Computed values

Compound, Space group, System, Functional, Remark, Result
W, "Im-3m, No. 229", "large 1-ML-high island on the (211)-oriented surface, no reconstruction, equilibrium island shape at 0 K from three steps: ∥[-111], ∥[01-1] (as on faces miscut towards (111)) and ∥[0-11] (as on faces miscut towards (100))", LDA on rescaled PBEsol geometries, the same calculation in r2SCAN+rVV10 missed its lab check; not converged with the slab's thickness or the k-mesh, ratio of the island's greatest width to its least 1.99; share of the island's perimeter (taken by the step along [-111]) 63 %; share of the island's perimeter (taken by the step along [01-1] (that of faces tilted towards (111))) 18 %; share of the island's perimeter (taken by the step along [0-11] (that of faces tilted towards (100))) 18 %
CoSi2, -, "large monolayer island on the (111) surface, fluorite structure, unreconstructed, Wulff shape at 0 K from the A step (close-packed, with a square microfacet), the B step (close-packed, with a triangular microfacet) and the open step along [11-2]", LDA on rescaled PBEsol geometries, the same calculation in r2SCAN+rVV10 missed its lab check, ratio of the island's greatest width to its least 1.06; share of the island's perimeter (taken by the A step) 13 %; share of the island's perimeter (taken by the B step) 51 %; share of the island's perimeter (taken by the open step along [11-2]) 36 %